Within r2SCAN, Sr<sub>2</sub>AgGe<sub>3</sub> (strontium silver germanide) (Fmmm, #69) is found to have a reflectance (450 nm) of 46 %, a reflectance (550 nm) of 44 %, a reflectance (633 nm) of 41 % and a reflectance (650 nm) of 40 %.

intermetallic Ba<sub>2</sub>Zn<sub>3</sub>InGa<sub>4</sub> (P-4m2, #115) was studied in r2SCAN, where its reflectance (450 nm) equals 56 %, its reflectance (550 nm) equals 54 %, its reflectance (633 nm) equals 53 % and its reflectance (650 nm) equals 52 %.

intermetallic Zr<sub>2</sub>NbZn<sub>6</sub> (P6/mmm, #191) was studied in r2SCAN, where its reflectance (450 nm) equals 45 %, its reflectance (550 nm) equals 51 %, its reflectance (633 nm) equals 52 % and its reflectance (650 nm) equals 53 %.

Li2Ca3Al (P-3m1) was studied in r2SCAN, where its reflectance (450 nm) equals 50 %, its reflectance (550 nm) equals 44 %, its reflectance (633 nm) equals 50 % and its reflectance (650 nm) equals 52 %.

Ta3Pt2N (P4132) was studied in r2SCAN, where its reflectance (450 nm) equals 51 %, its reflectance (550 nm) equals 50 %, its reflectance (633 nm) equals 55 % and its reflectance (650 nm) equals 55 %.

Within r2SCAN, V6RhAs (Pm-3) is found to have a reflectance (450 nm) of 62 %, a reflectance (550 nm) of 67 %, a reflectance (633 nm) of 69 % and a reflectance (650 nm) of 71 %.

intermetallic Sr<sub>2</sub>AgIn<sub>7</sub> (P-4m2, #115) was studied in r2SCAN, where its reflectance (450 nm) equals 66 %, its reflectance (550 nm) equals 59 %, its reflectance (633 nm) equals 61 % and its reflectance (650 nm) equals 61 %.

intermetallic LaAgZn<sub>3</sub> (P6<sub>3</sub>/mmc, #194) was studied in r2SCAN, where its reflectance (450 nm) equals 57 %, its reflectance (550 nm) equals 61 %, its reflectance (633 nm) equals 62 % and its reflectance (650 nm) equals 63 %.

Within r2SCAN, intermetallic CuAuGa<sub>4</sub> (P4/mmm, #123) is found to have a reflectance (450 nm) of 76 %, a reflectance (550 nm) of 64 %, a reflectance (633 nm) of 64 % and a reflectance (650 nm) of 64 %.

Within r2SCAN, intermetallic Sc<sub>6</sub>Cu<sub>2</sub>Zn (Immm, #71) is found to have a reflectance (450 nm) of 49 %, a reflectance (550 nm) of 52 %, a reflectance (633 nm) of 57 % and a reflectance (650 nm) of 57 %.

GdRu<sub>3</sub>B<sub>2</sub> (gadolinium ruthenium boride) (P6/mmm, #191) was studied in r2SCAN, where its reflectance (450 nm) equals 45 %, its reflectance (550 nm) equals 42 %, its reflectance (633 nm) equals 57 % and its reflectance (650 nm) equals 60 %.

SrCuSi (strontium copper silicide) (P-6m2, #187) was studied in r2SCAN, where its reflectance (450 nm) equals 59 %, its reflectance (550 nm) equals 68 %, its reflectance (633 nm) equals 67 % and its reflectance (650 nm) equals 66 %.

Within r2SCAN, intermetallic Ru<sub>2</sub>PdZn<sub>9</sub> (P4/mmm, #123) is found to have a reflectance (450 nm) of 40 %, a reflectance (550 nm) of 49 %, a reflectance (633 nm) of 52 % and a reflectance (650 nm) of 53 %.

Within r2SCAN, intermetallic ZrPd<sub>9</sub>Sn<sub>2</sub> (P4/mmm, #123) is found to have a reflectance (450 nm) of 58 %, a reflectance (550 nm) of 65 %, a reflectance (633 nm) of 60 % and a reflectance (650 nm) of 60 %.

Within r2SCAN, intermetallic ZrNi<sub>2</sub>Al<sub>3</sub> (P6/mmm, #191) is found to have a reflectance (450 nm) of 45 %, a reflectance (550 nm) of 49 %, a reflectance (633 nm) of 52 % and a reflectance (650 nm) of 52 %.

Within r2SCAN, YSc6Mg (P-6m2) is found to have a reflectance (450 nm) of 58 %, a reflectance (550 nm) of 54 %, a reflectance (633 nm) of 53 % and a reflectance (650 nm) of 53 %.

La<sub>2</sub>Ni<sub>4</sub>SnSb<sub>3</sub> (lanthanum nickel tin antimonide) (P-4m2, #115) was studied in r2SCAN, where its reflectance (450 nm) equals 39 %, its reflectance (550 nm) equals 46 %, its reflectance (633 nm) equals 48 % and its reflectance (650 nm) equals 49 %.

Sr2Ag2Al (Fdd2) was studied in r2SCAN, where its reflectance (450 nm) equals 64 %, its reflectance (550 nm) equals 68 %, its reflectance (633 nm) equals 70 % and its reflectance (650 nm) equals 71 %.

Within r2SCAN+rVV10, Ba<sub>2</sub>IrPdN (barium iridium palladium nitride) (P4/mmm, #123) is found to have a reflectance (450 nm) of 51 %, a reflectance (550 nm) of 46 %, a reflectance (633 nm) of 48 % and a reflectance (650 nm) of 47 %.

CuAuGa (I4mm) was studied in r2SCAN, where its reflectance (450 nm) equals 54 %, its reflectance (550 nm) equals 65 %, its reflectance (633 nm) equals 80 % and its reflectance (650 nm) equals 81 %.

intermetallic BaBi (C2/m, #12) was studied in r2SCAN+rVV10, where its reflectance (450 nm) equals 42 %, its reflectance (550 nm) equals 38 %, its reflectance (633 nm) equals 37 % and its reflectance (650 nm) equals 36 %.

Zr<sub>6</sub>SnSb<sub>2</sub> (zirconium tin antimonide) (P-62m, #189) was studied in r2SCAN, where its reflectance (450 nm) equals 36 %, its reflectance (550 nm) equals 49 %, its reflectance (633 nm) equals 65 % and its reflectance (650 nm) equals 66 %.

Sc2PdZn (Fm-3m) was studied in r2SCAN, where its reflectance (450 nm) equals 31 %, its reflectance (550 nm) equals 28 %, its reflectance (633 nm) equals 48 % and its reflectance (650 nm) equals 51 %.

MnPd5In4 (P4/mmm) was studied in r2SCAN, where its reflectance (450 nm) equals 42 %, its reflectance (550 nm) equals 46 %, its reflectance (633 nm) equals 61 % and its reflectance (650 nm) equals 64 %.

intermetallic TiNbMo<sub>2</sub> (Fm-3m, #225) was studied in r2SCAN, where its reflectance (450 nm) equals 55 %, its reflectance (550 nm) equals 54 %, its reflectance (633 nm) equals 56 % and its reflectance (650 nm) equals 56 %.

Within r2SCAN, intermetallic Sr<sub>3</sub>Ag<sub>2</sub>Sn<sub>3</sub> (Cmcm, #63) is found to have a reflectance (450 nm) of 47 %, a reflectance (550 nm) of 48 %, a reflectance (633 nm) of 48 % and a reflectance (650 nm) of 49 %.

intermetallic MgGa<sub>3</sub> (Pmm2, #25) was studied in r2SCAN, where its reflectance (450 nm) equals 89 %, its reflectance (550 nm) equals 87 %, its reflectance (633 nm) equals 88 % and its reflectance (650 nm) equals 88 %.

Within r2SCAN, MnCu4Al (Cmmm) is found to have a reflectance (450 nm) of 47 %, a reflectance (550 nm) of 51 %, a reflectance (633 nm) of 57 % and a reflectance (650 nm) of 59 %.

Within r2SCAN, intermetallic Pd<sub>8</sub>Al<sub>2</sub>Sn (Immm, #71) is found to have a reflectance (450 nm) of 60 %, a reflectance (550 nm) of 64 %, a reflectance (633 nm) of 64 % and a reflectance (650 nm) of 63 %.

Within r2SCAN, intermetallic HfTa<sub>3</sub>Cr<sub>8</sub> (P3m1, #156) is found to have a reflectance (450 nm) of 65 %, a reflectance (550 nm) of 62 %, a reflectance (633 nm) of 61 % and a reflectance (650 nm) of 61 %.

MoRuP<sub>2</sub> (molybdenum ruthenium phosphide) (P6<sub>3</sub>/mmc, #194) was studied in r2SCAN, where its reflectance (450 nm) equals 48 %, its reflectance (550 nm) equals 50 %, its reflectance (633 nm) equals 50 % and its reflectance (650 nm) equals 51 %.

intermetallic TiTa<sub>3</sub>Fe<sub>4</sub> (P4/mmm, #123) was studied in r2SCAN, where its reflectance (450 nm) equals 52 %, its reflectance (550 nm) equals 52 %, its reflectance (633 nm) equals 55 % and its reflectance (650 nm) equals 55 %.